{"compound": "HfB2", "space_group": "P6/mmm, No. 191", "system": "Rh_B center, chemical-potential range limited by precipitation of the pure elements or by vacancies forming spontaneously, without other compounds as competing phases", "method": "RPBE on r2SCAN geometries", "remark": "not checked against measurements; may not be converged with the cell's size", "solution energy of Rh under Hf-rich conditions, relative to bulk Rh [eV]": 2.73, "solution energy of Rh under B-rich conditions, relative to bulk Rh [eV]": 4.20}
{"compound": "ZrSi2", "space_group": "Cmcm", "system": "Cd on Zr's site", "method": "RPBE on r2SCAN geometries", "remark": "not checked against measurements", "solution energy of Cd relative to bulk Cd and bulk Zr [eV]": 4.54}
{"compound": "TaN", "space_group": "P-6m2, No. 187", "system": "Br at a vacancy trap on the Ta sublattice, Br coordinated by 6 N and 7 Ta, vacancy formation energy included, Br referenced to Br2 gas and removed Ta to elemental Ta", "method": "r2SCAN+rVV10 on rescaled r2SCAN geometries", "remark": "not checked against measurements", "solution energy E_sol excluding zero-point energy [eV]": 8.03, "ZPE-corrected solution energy (ZPE from r2SCAN) [eV]": 8.05}
{"compound": "isolated La atom dissolved in bond-switching-generated amorphous SiO2 of standard density", "system": "charge q = +1, E_F − E_VBM = E_g/2, mean of the per-cell minimum-energy sites", "method": "HSE06 on r2SCAN geometries", "remark": "not checked against measurements; the glass is a bond-switching model", "E_sol (ref. free La atom) [eV]": -5.46}
{"compound": "HfC", "space_group": "Fm-3m, No. 225", "system": "Sb_C center, chemical-potential range limited by precipitation of the pure elements or by vacancies forming spontaneously, without other compounds as competing phases", "method": "PBEsol on r2SCAN geometries", "remark": "not checked against measurements", "solution energy of Sb under Hf-rich conditions, relative to bulk Sb [eV]": 4.74, "solution energy of Sb under C-rich conditions, relative to bulk Sb [eV]": 5.96}
{"compound": "Mo3Si", "space_group": "Pm-3n", "system": "Sb on Si's site, rich limits set by the pure elements or spontaneous vacancies, ignoring other compounds", "method": "PBEsol on r2SCAN geometries", "remark": "not checked against measurements", "solution energy of Sb under Mo-rich conditions, relative to bulk Sb [eV]": 0.49, "solution energy of Sb under Si-rich conditions, relative to bulk Sb [eV]": 1.97}
{"compound": "W2C", "space_group": "P-31m, No. 162", "system": "Ir_i center", "method": "optB86b-vdW on r2SCAN geometries", "remark": "not checked against measurements", "solution energy of Ir relative to bulk Ir [eV]": 4.68}
{"compound": "amorphous Si:H at 10 at.% H concentration (cell composition H12Si108)", "system": "one Xe atom, site of lowest insertion energy in one supercell, nearest atom of the unperturbed glass 2.55 Å from its center, tightest contact Xe–H 2.72 Å", "method": "rev-vdW-DF2 on r2SCAN+rVV10 geometries", "remark": "not checked against measurements; a learned potential made the glass", "E_sol (vs. free gas, < 0 if bound) [eV]": -0.23}
{"compound": "WN", "space_group": "Pm-3m, No. 221", "system": "Cl at a vacancy trap on the N sublattice, Cl coordinated by 4 W and 8 N, vacancy formation energy included, Cl referenced to Cl2 gas and removed N to elemental N", "method": "PBEsol on rescaled r2SCAN geometries", "remark": "not checked against measurements", "solution energy E_sol excluding zero-point energy [eV]": 2.94, "ZPE-corrected solution energy (ZPE from r2SCAN) [eV]": 2.99}
{"compound": "amorphous HfO2", "system": "one triplet O2 molecule, at one cell's lowest site, centred 2.48 Å from the nearest atom of the undisturbed glass, closest contact O to Hf 2.45 Å", "method": "rev-vdW-DF2 on r2SCAN+rVV10 geometries", "remark": "not checked against measurements; a learned potential made the glass; the search can miss sites where the gas takes an electron or reacts", "E_sol (vs. free gas, < 0 if bound) [eV]": 0.50}
{"compound": "TiTaN2", "space_group": "I4_1/amd, No. 141", "system": "Be_Ti center, alloy with ordered site occupancies", "method": "PBEsol on r2SCAN geometries", "remark": "not checked against measurements", "solution energy of Be relative to bulk Be and bulk Ti [eV]": 2.43}
{"compound": "NiAl", "space_group": "Pm-3m, No. 221", "system": "Ca_Ni center, chemical-potential range limited by precipitation of the pure elements or by vacancies forming spontaneously, without other compounds as competing phases", "method": "PBEsol on r2SCAN geometries", "remark": "not checked against measurements; may not be converged with the cell's size", "solution energy of Ca under Ni-rich conditions, relative to bulk Ca [eV]": 3.92, "solution energy of Ca under Al-rich conditions, relative to bulk Ca [eV]": 2.80}
{"compound": "an extra Ag atom in organosilicate glass (SiCOH) with CH2 as a quarter of its bridges", "system": "charge +1, Fermi level at mid-gap, mean over cells' lowest sites", "method": "r²SCAN", "remark": "not checked against measurements; the glass is a bond-switching model", "solution energy referenced to bulk Ag [eV]": 2.22, "E_sol (ref. free Ag atom) [eV]": -0.65}
{"compound": "MoP", "space_group": "P-6m2, No. 187", "system": "Mn_P center, chemical-potential range limited by precipitation of the pure elements or by vacancies forming spontaneously, without other compounds as competing phases", "method": "r²SCAN", "remark": "not checked against measurements", "solution energy of Mn under Mo-rich conditions, relative to bulk Mn [eV]": 1.64, "solution energy of Mn under P-rich conditions, relative to bulk Mn [eV]": 3.05}
{"compound": "amorphous phase of GeSe", "system": "one He atom, site of lowest insertion energy in one supercell, nearest atom of the unperturbed glass 2.96 Å from its center, tightest contact He–Se 3.08 Å", "method": "r2SCAN+rVV10", "remark": "not checked against measurements; a learned potential made the glass", "E_sol (vs. free gas, < 0 if bound) [eV]": 0.06, "vibrational zero-point contribution to the solution energy E_sol [eV]": 0.03}
{"compound": "CoAl", "space_group": "Pm-3m", "system": "P trapped at a vacancy of Co, P next to 8 Al and 6 Co, including the vacancy's formation, P taken from P2 gas, removed Co referred to the pure element", "method": "PBEsol on rescaled r2SCAN geometries", "remark": "not checked against measurements; run without spin, though r2SCAN would give the crystal moments", "solution energy E_sol excluding zero-point energy [eV]": 1.21, "ZPE-corrected solution energy (ZPE from r2SCAN) [eV]": 1.23}